Cd1 Te5 [Pmna]; r2SCAN+D4; density of states within about 0.4 eV of the Fermi level 0.433 states/eV per atom
CaCuSe2 [P4/mmm]; DFT (PBE); energy of formation -0.90 eV/atom
Al2 Ga2 In1 N6 Sc1 [Cm], (100)-plane biaxial strain: +1%; DFT (r2SCAN); longest distance from Ga to its first shell of neighbours 2.030 Å; strain normal to the (100) plane -0.845 %
B1 BaTe, uniaxial strain ∥ [001]: +2.4%, transverse dimensions constant; PBEsol0; computed band gap 2.77 eV